Calculated properties

| Crystal | Case | Method | Largest lasting moment of a d shell in the paramagnet [μB] | Largest instantaneous moment of a d shell [μB] |
|---|---|---|---|---|
| zincblende CuO | -1.2% [110] uniaxial strain | PBEsol+DMFT | 0.934 | 0.972 |